Computed values

Ti2NbVO8 in Cm, -1% biaxial strain in the (001) plane; PBEsol; lattice constant a: 12.21 Å; lattice constant b: 3.740 Å; lattice constant c: 6.612 Å; density: 4.224 g/cm³; mean distance to the nearest neighbour: 1.853 Å; shortest distance from Ti to its first shell of neighbours: 1.828 Å
Y5Ni2Bi in I4/mcm; PBE; volume: 25.1 Å³ per atom
SrNaP in P-62m, No. 189, -0.5% biaxial strain in the (0001) plane; HSE06@PBE; calculated band gap: 2.05 eV
Ir3Te5Se in Cm, No. 8, +1.6% biaxial strain in the (010) plane, other dimensions held; PBE; density of states within about 0.2 eV of the Fermi level: 0.210 states/eV per atom; energy relative to the unstrained cell: 7.725 meV/atom; mean in-plane stress, positive in tension: 3.145 GPa
karelianite (V2O3), +2.4% uniaxial strain along [0001]; PBEsol (remark: doubtful); density of states within about 0.2 eV of the Fermi level: 0.321 states/eV per atom; spin polarisation near the Fermi level: -6.38 %
AlB3Sb4 in P-43m, No. 215; r²SCAN; lattice constant a: 5.516 Å; density: 5.407 g/cm³; mean distance to the nearest neighbour: 2.368 Å; shortest distance from B to its first shell of neighbours: 2.345 Å; longest distance from B to its first shell of neighbours: 2.345 Å
RuPbSe4 in Cmmm, No. 65; PBE; volume: 27.0 Å³ per atom
Mg2Pb4S5Se in P3m1; MS2 (remark: doubtful: it includes the strain energy of another functional's geometry); formation energy: -0.66 eV per atom